Within r²SCAN on r²SCAN+rVV10 geometries, a Si atom (in H8NSi3; bonded to 3 H and N; Si-N 1.84 Å) of reacted trisilylamine (split into H8NSi3 (on Ga and O) and H (on Ga)) on clean β-Ga2O3(010) surface (θ = 0.73 nm⁻²) (remark: the surface is metastable, as it has a lower form; other products may be lower) is found to have a Bader effective charge of silicon in the ground state of 2.70 e, a Q_Bader of Si (final state, incl. core-hole charge) of 1.91 e and a change in adsorbate Bader electron population from the ground state to the core-hole state (overestimates electron transfer) of 0.19. A surface Si atom (bonded to 3 Si, and to Cu of the adsorbate; 0.1 Å below the adsorbate-free surface's top heavy atom) beside the adsorbed product of the step Si-H* + Cu(acac)2 → Si-Cu(acac)* + Hacac on Si(100)-(2×1), with one H on each dimer atom (coverage 0.85 per nm²) was studied in r²SCAN on r²SCAN+rVV10 geometries (remark: the product may have lower forms), where its Bader effective charge of silicon in the ground state equals 0.10 e, its Q_Bader of Si (final state, incl. core-hole charge) equals -1.11 e, its local spin moment m_s(Si) in the ground state equals 0.16 μ_B and its local spin moment of Si in the presence of the core hole equals 0.12 μ_B. A Si atom (bonded to 3 Cl and Si, and to N of the surface; one of 2 alike) of intact adsorbed Si2Cl6 on clean β-Si3N4(0001) surface (θ = 0.67 nm⁻²) was studied in r²SCAN on r²SCAN+rVV10 geometries (remark: the surface is metastable, as it has a lower form; partly dissociated, with a bond stretched by over 18%; at best metastable, as a reacted form is lower), where its Bader effective charge of silicon in the ground state equals 2.02 e, its Q_Bader of Si (final state, incl. core-hole charge) equals 1.43 e, its change in adsorbate Bader electron population from the ground state to the core-hole state (overestimates electron transfer) equals 0.46 and its spread of initial-state Si 2p3/2 binding-energy shifts over like sites (maximum minus minimum) equals 0.33 eV. A Si atom (in C3H9Si; bonded to 3 C, and to Si of the surface) of reacted SiMe3F (split into C3H9Si (on Si and Ti) and F (on Ti)) on pristine C54 TiSi2(001) (θ = 0.64 nm⁻²) was studied in r²SCAN on r²SCAN+rVV10 geometries (remark: the thin slab distorts; the surface is metastable, as it has a lower form; other products may be lower), where its Bader effective charge of silicon in the ground state equals 2.00 e, its Q_Bader of Si (final state, incl. core-hole charge) equals 0.98 e and its change in adsorbate Bader electron population from the ground state to the core-hole state (overestimates electron transfer) equals 0.93. Within r²SCAN on r²SCAN+rVV10 geometries, a surface Si atom (bonded to O, Si and Ge, and to C of the adsorbate; 1.4 Å below the adsorbate-free surface's top heavy atom) beside reacted ZnEt2 (split into C2H5Zn (on Ge and O) and C2H5 (on Si)) on (100) surface of Si0.5Ge0.5 with each dimer capped by OH at silicon and H at germanium, the groups alternating sides along the row (θ = 0.82 nm⁻²) (remark: one random arrangement of the alloy; other products may be lower) is found to have a Bader effective charge of silicon in the ground state of 1.56 e and a Q_Bader of Si (final state, incl. core-hole charge) of 0.64 e. A Si atom (in Cl2Si; bonded to 2 Cl, and to 2 O of the surface) of the adsorbed product of the step SiCl3* → SiCl2* + Cl* (earlier: Si2Cl6 dissociates at its bond to SiCl3; SiCl3 = trichlorosilyl) on bare w-ZnO(10-10) (θ = 0.75 nm⁻²) was studied in r²SCAN on r²SCAN+rVV10 geometries (remark: the product may have lower forms), where its Bader effective charge of silicon in the ground state equals 3.04 e, its Q_Bader of Si (final state, incl. core-hole charge) equals 2.84 e and its change in adsorbate Bader electron population from the ground state to the core-hole state (overestimates electron transfer) equals 0.47. Within r2SCAN meta-GGA, In on Ge's site next to Si on Ge's site in diamond-cubic Ge (space group Fd-3m) (at the measured lattice, charge -1, atom: Si with 3 Ge at 2.39 Å and 1 In at 2.52 Å, part of the defect) is found to have a ground-state partial charge on silicon from Bader analysis of 0.24 e. Within r²SCAN on r²SCAN+rVV10 geometries, a Si atom (in F3Si; bonded to 3 F, and to O of the surface) of reacted SiF4 (split into F3Si (on Hf and O) and F (on Hf)) on HfO2(001) (monoclinic, fluorinated, bridging F: 7.6 nm⁻²) (θ = 0.95 nm⁻²) (remark: one of several forms of this termination; the surface is metastable, as it has a lower form; other products may be lower) is found to have a Bader effective charge of silicon in the ground state of 3.25 e, a Q_Bader of Si (final state, incl. core-hole charge) of 3.57 e and a change in adsorbate Bader electron population from the ground state to the core-hole state (overestimates electron transfer) of 0.30. A Si atom (in C3H9Si; bonded to 3 C, and to O of the surface) of reacted SiMe3Cl (split into C3H9Si (on O) and Cl (on Al)) on hydroxyl-terminated alpha-Al2O3(1-102) with 4.1 terminal and 4.1 bridging OH groups per square nanometer (θ = 0.82 nm⁻²) was studied in r²SCAN on r²SCAN+rVV10 geometries (remark: other products may be lower), where its Bader effective charge of silicon in the ground state equals 2.89 e, its Q_Bader of Si (final state, incl. core-hole charge) equals 2.14 e and its change in adsorbate Bader electron population from the ground state to the core-hole state (overestimates electron transfer) equals 0.21. Within r2SCAN meta-GGA, a F substitutional on C neighboring a Ge substitutional on Si (F_C–Ge_Si) in 4H-SiC (space group P6_3mc) (4H polytype, +1 charge state, at the C site with 4 Si neighbors at 1.89 Å and the Si site with 4 C neighbors at 1.89–1.90 Å) is found to have a Bader charge of one Si atom 3.2 Å from the defect center of 2.78 e, a 2-atom average of the Si net atomic charge (Bader) at 3.6 Å from the defect center of 2.78 e, a q_Bader(C) at 3.6 Å from the defect centre (mean of 2 atoms, lower-valued of 2 distinct sets there) of -2.78 e, a q_Bader(C) for one atom 3.6 Å from the defect center (higher of 2 distinct values at this distance) of -2.70 e, a Bader charge of one Si atom 4.1 Å from the defect center of 2.78 e and a Bader charge of one Si atom 4.8 Å from the defect center of 2.75 e. Si_Mo in a-Mo2C (averaged over sites) was studied in r2SCAN meta-GGA (remark: a learned potential made the glass), where its net Bader charge of Si equals 0.05 e, its Bader volume of Si equals 13.2 Å3, its Si magnetic moment equals 0 μ_B and its nearest-neighbor distance of Si equals 2.20 Å. Within r2SCAN meta-GGA, Si_i in amorphous Ni60Nb40 (initial guess: largest voids, structure relaxed, mean across sites) (remark: a learned potential made the glass) is found to have a net Bader charge on Si in the relaxed resting position of -0.18 e, a Bader volume of Si at its equilibrium site of 13.2 Å3, a local magnetic moment of Si in the relaxed position of 0 μ_B and a d_min(Si–X) at rest, X = any neighbouring atom of 2.25 Å. A surface Si atom (bonded to 4 O, and to O of the adsorbate; 1.3 Å below the adsorbate-free surface's top heavy atom) beside intact adsorbed Hf(OMe)4 on a-SiO2 (4.1 F/nm²) (θ = 0.69 nm⁻²) was studied in r²SCAN on r²SCAN+rVV10 geometries (remark: one small patch, and a learned potential made the glass; the surface is metastable, as it has a lower form; at best metastable, as a reacted form is lower), where its Bader effective charge of silicon in the ground state equals 3.25 e and its Q_Bader of Si (final state, incl. core-hole charge) equals 3.44 e. Within r2SCAN meta-GGA, interstitial Si (Si_i) diffusion in IrO2 (space group P4_2/mnm) is found to have a Bader charge on Si at the saddle point of 3.25 e, a m_Si at the TS of 0 μ_B, a defect relaxation volume in the saddle-point configuration of 13.0 Å3 and a minimum Si-O distance at the transition state of 1.69 Å. Within r2SCAN meta-GGA, a Si substitutional on Al neighboring a Zn substitutional on Al (Si_Al–Zn_Al) in w-AlN (charge 0, atom: Si with 4 N at 1.73 to 1.79 Å, part of the defect) is found to have a ground-state partial charge on silicon from Bader analysis of 3.05 e. Si migration by the vacancy mechanism in Ni2Al3 (space group P-3m1) (on Al's site, paired with a vacancy of Al) was studied in r2SCAN meta-GGA, where its silicon Bader net charge in the minimum-energy state equals -0.18 e, its Si magnetic moment in the lowest-energy configuration equals 0 μ_B, its defect relaxation volume in the ground state equals -8.3 Å3, its closest Si-Ni contact in the lowest-energy structure equals 2.36 Å and its closest Si-Al contact in the lowest-energy structure equals 2.71 Å. Within r2SCAN meta-GGA, a Cd substitutional on Ga neighboring a Si substitutional on Ga (Cd_Ga–Si_Ga) in zinc-blende GaP (space group F-43m) (charge 0, atom: Si with 4 P at 2.24 to 2.29 Å, part of the defect) is found to have a ground-state partial charge on silicon from Bader analysis of 1.97 e. Within r²SCAN on r²SCAN+rVV10 geometries, a Si atom (bonded to 2 H and 2 N, and to O of the surface) of intact adsorbed SiH2(NHtBu)2 on clean MgO(100) surface (θ = 0.71 nm⁻²) is found to have a Bader effective charge of silicon in the ground state of 2.97 e, a Q_Bader of Si (final state, incl. core-hole charge) of 2.59 e and a change in adsorbate Bader electron population from the ground state to the core-hole state (overestimates electron transfer) of 0.27.